DFT results

| Crystal | Space group | Theory | Remark | Bulk modulus [GPa] |
|---|---|---|---|---|
| Au4 Mg1 Ti1 | Cmmm, #65 | MACE-MPA-0 (machine-learned potential) | - | 136 |
| BaI4 | P-1 | DFT-PBEsol | - | 11 |
| Ru2NiGeSi2 | P4/mmm | MACE-MPA-0 (machine-learned potential) | - | 233 |
| Ga1 In1 S2 Se1 | Cmc2₁, #36 | PET-OMAD-S+D3(BJ) (machine-learned potential) | - | 36 |
| WRh3 | Pmmn | DFT-PBEsol | - | 318 |
| At3 K1 Rb2 | P3̄m1, #164 | DFT-PBEsol | - | 10 |
| Ag2 Cd1 Se2 Si1 Te2 | C2, #5 | DFT-PBEsol | - | 49 |
| Zr5TiPt4Ni2 | Pm | MACE-MPA-0 (machine-learned potential) | - | 138 |
| Al4 As5 In3 P2 | Cm, #8 | hybrid DFT (HSE06) | - | 71 |
| C2 Ti1 V1 | P6₃/mmc, #194 | DFT-PBEsol | - | 295 |
| Co4 Cr1 Ga3 | P4/mmm, #123 | DFT-PBEsol | - | 209 |
| Hf1 Ir2 Sc2 | P3̄m1, #164 | PET-OMAD-S (machine-learned potential) | - | 141 |
| Al2 Ga4 S5 Se1 | Cm, #8 | PET-MAD-S 1.6+D3(BJ) (machine-learned potential) | - | 38 |
| Ti5TaRu6 | Immm | DFT-PBEsol | - | 242 |
| Mo1 Rh8 Ta1 | Cmmm, #65 | DFT-PBEsol | - | 282 |
| K2Po | Fm-3m | DFT-PBEsol | - | 13 |
| Ba1 Ca2 Mg1 O8 Si2 | P3̄, #147 | DFT-PBEsol | - | 111 |
| ordered Ta₀.₈Nb₀.₂Ir | P4/mmm, #123 | PET-OMat-S (machine-learned potential) | - | 257 |
| Au5 La4 Y1 | P4/mmm, #123 | SevenNet-0 (machine-learned potential) | - | 68 |
| Cd4 S5 Se1 Zn2 | P1, #1 | hybrid DFT (HSE06) | - | 62 |
| BaHCl | P4/nmm | DFT (r2SCAN) | - | 36 |
| Al1 Ba1 In1 Po4 | I222, #23 | DFT (r2SCAN) | - | 22 |
| Cd8 Pb1 Se2 Sn1 Te8 | Cmmm, #65 | PET-MAD-S 1.6 (machine-learned potential) | - | 49 |
| Br1 H8 I1 Sb2 | P4mm, #99 | HSE06+D3 | doubtful: the differences between the cells may be largely numerical noise or rounding | 17 |
| La1 O6 Sc1 Ti2 | R3, #146 | MACE-MPA-0 (machine-learned potential) | - | 146 |
| As1 In2 N8 P1 Zn4 | Pm, #6 | DFT-PBEsol | - | 167 |
| chalcopyrite CdSnSb₂ | - | DFT-PBEsol | - | 43 |
| Ag2CrGaF8 | Cmmm | DFT-PBEsol | - | 56 |
| HfZn8 | I4/mmm | DFT-PBEsol | - | 103 |
| S1 Si1 Te1 | P2₁/c, #14 | PET-OMat-S+D3(BJ) (machine-learned potential) | - | 15 |
| Cr1 Cs4 S2 Se2 | C2, #5 | PET-OMat-S (machine-learned potential) | - | 12 |
| Ru4 Si3 Ti1 | Pmmm, #47 | MACE-MPA-0 (machine-learned potential) | - | 288 |